Computed values

Ge3SiO8 (P2), -1% biaxial strain in the (001) plane
functional: GGA-PBE
theoretical smallest direct gap: 2.306 eV

La-Cu compound LaCu2 (P6/mmm, no. 191)
functional: r²SCAN
theoretical band gap: 0.00 eV